Calculated properties

| Compound | Symmetry | System | Functional | Remark | Result | lab value |
|---|---|---|---|---|---|---|
| hexagonal iron monogermanide | P6/mmm | Rh<sub>Ge</sub> (site 2 of 2), 1 out of 18 | r2SCAN meta-GGA | doubtful: it includes the strain energy of another functional's geometry | substitution energy 0.2 eV | - |
| LN-type zinc tin trioxide | - | Mo<sub>Sn</sub>, 1 out of 8 | r2SCAN meta-GGA | - | substitution energy 0.1 eV | - |
| RhPt<sub>3</sub>Sb<sub>8</sub> | R-3 | - | PET-OMat-S (machine-learned potential) | - | formation energy -0.4 eV/atom | - |
| vanadium metal | - | (111) film, with a thickness of about 8 Å | rVV10+SOC | - | density of states within about 0.2 eV of the Fermi level 1.505 states/eV per atom | - |
| M-europium tantalate | - | F<sub>O</sub> (3-fold site), 1 out of 16 | r2SCAN meta-GGA | - | density of states within about 0.4 eV of the Fermi level 0.248 states/eV per atom; spin polarisation near the Fermi level 100 %; net spin moment of the cell 25 μB; largest spin moment on one atom 6.237 μB | - |
| LaZnAsN | P63mc | neutral N vacancy, 32-atom cell | DFT (PBEsol) | - | density of states within about 0.4 eV of the Fermi level 0.622 states/eV per atom | - |
| ScSe<sub>5</sub> | Cmcm | sheet, 2L | r2SCAN+D3(BJ) | - | computed band gap 0.0 eV | - |
| MgYPd(10-10) surface | P-62m | 6.4-Å-thick slab | HSE06 hybrid DFT | - | density of states within about 0.2 eV of the Fermi level 0.630 states/eV per atom | - |
| wurtzite-stannite copper zinc silicon selenide | - | I<sub>Se</sub> (site 3 of 3), 1 out of 16 | HSE06 hybrid DFT | - | computed widest gap near the Fermi level 1.222 eV; computed gap between filled and empty levels 0.000 eV | undoped Cu2ZnSiSe4 (wurtz-stannite, Pmn21): band gap = 2.2 eV (indirect, E parallel to c, extrapolated to 0 K) |
| RbScSe<sub>2</sub>O<sub>6</sub> | P6<sub>3</sub>mc | F<sub>O</sub> (4-fold site), 1 out of 24 | HSE06 hybrid DFT | - | substitution energy -0.4 eV | - |
| Sc<sub>3</sub>Te<sub>4</sub>(110) surface | C2/m | 7.8-Å-thick slab | HSE12 | doubtful: it includes the strain energy of another functional's geometry | surface energy 0.6 J/m2 | - |
| ZrPdAg | P4/nmm | W substituting for Zr, 1 in 8 | DFT (PBEsol) | - | density of states within about 0.4 eV of the Fermi level 0.500 states/eV per atom | - |
| LaRhGeO | P4/nmm | - | r2SCAN meta-GGA | - | computed band gap 0.0 eV | - |
| Sb<sub>3</sub>AsS<sub>6</sub> | - | Vac<sub>S</sub><sup>0</sup> (site 5 of 6) in a sheet, relative to the pure elements, supercell of 40 atoms | HSE06 hybrid DFT | doubtful: it includes the strain energy of another functional's geometry | formation energy 1.2 eV | - |
| Mg6Pd2Cu | P-3m1 | (11-20) surface, 9.1 Å film | r2SCAN meta-GGA | - | surface energy 0.9 J/m2 | - |
| AgTe<sub>3</sub>I | Pmna | As<sub>Te</sub> (3-fold site), 1 out of 24 | DFT-LDA | doubtful: it includes the strain energy of another functional's geometry | substitution energy 0.5 eV | - |
| Ru4Co9Cu | P3m1 | Au substituting for Ru (site 4 of 4), 6.25% Au | DFT (PBEsol) | - | lattice constant a 2.570 Å; lattice constant c 28.12 Å; mean distance from the doped site to its 12 nearest neighbours 2.586 Å; change in volume per atom 0.871 % | - |
| cubic Laves phase TiCr<sub>2</sub> | - | - | DFT-LDA | - | density of states within about 0.4 eV of the Fermi level 0.688 states/eV per atom | - |
| NaSrRhF6 | P312 | - | DFT (PBEsol) | - | bulk modulus 58 GPa | - |
| NiAgCu<sub>2</sub>Al<sub>6</sub> | P3m1 | Au<sub>Ni</sub>, 1 out of 4 | r2SCAN+rVV10 | - | density of states within about 0.4 eV of the Fermi level 0.255 states/eV per atom | - |
| Zr3Fe2Rh | P4/mmm | - | v2-sregTM | - | density of states within about 0.4 eV of the Fermi level 0.658 states/eV per atom; spin polarisation near the Fermi level 28.84 %; largest spin moment on one atom 1.076 μB | - |
| W2Se3Te | P3m1 | neutral W vacancy (site 3 of 4), 36-atom cell | rev-vdW-DF2 | doubtful | net spin moment of the cell 0.320 μB; largest spin moment on one atom 0.081 μB | - |
| MgVO<sub>3</sub> | Cmcm | Se<sub>Mg</sub>, 1 out of 8 | DFT (PBEsol) | - | substitution energy 4.9 eV | - |
| RuO2 | P42/mnm | C substituting for O, 1 in 16 | optB88-vdW | doubtful: it includes the strain energy of another functional's geometry | substitution energy 4.2 eV | - |
| Mg2LaAu4Zn | R-3m | (10-10) surface, 6.5 Å film | r2SCAN meta-GGA | - | surface energy 1.0 J/m2 | - |
| Sr2MgSb2 | Cmc21 | (010) surface, 8.8 Å film | TASK | - | ionization potential 3.0 eV | - |
| Mg<sub>4</sub>CuGa | I422 | - | r2SCAN meta-GGA | - | density of states within about 0.4 eV of the Fermi level 0.346 states/eV per atom | - |
| V<sub>5</sub>Au | P2/m | - | vdW-DF2 | - | volume 15 Å³/atom | - |
| Ba<sub>2</sub>AgB<sub>2</sub>O<sub>6</sub> | C2/m | C<sub>B</sub>, 1 out of 6 | HSE06 hybrid DFT | - | density of states within about 0.4 eV of the Fermi level 0.006 states/eV per atom | - |
| BaCrNiAs2 | I-4m2 | neutral Cr-on-Ni antisite, 25-atom cell | r2SCAN meta-GGA | doubtful | density of states within about 0.4 eV of the Fermi level 0.421 states/eV per atom; spin polarisation near the Fermi level 83.99 %; net spin moment of the cell 16 μB; largest spin moment on one atom 3.285 μB | - |
| Ba<sub>5</sub>In<sub>2</sub>Sn | Fmmm | - | N12 | - | density of states within about 0.4 eV of the Fermi level 1.158 states/eV per atom | - |
| ZrMnZn3Cu | R3m | - | PET-OMat-S (machine-learned potential) | - | bulk modulus 100 GPa | - |